DFT results

compound & space group & case & theory & result \\
\hline
Ru$_5$Rh & C2/m & (1 0 0)-oriented surface, 9.4-Å-thick slab & LDA & D(E) averaged from about 0.2 eV below to about 0.2 eV above E$_F$ 1.246 states/eV per atom \\
Mg$_2$In$_9$Sn & P4/mmm & neutral In vacancy (site 2 of 4), 24-atom host supercell, chemical potentials taken from the elemental phases & GGA-PBEsol & formation enthalpy 0.50 eV \\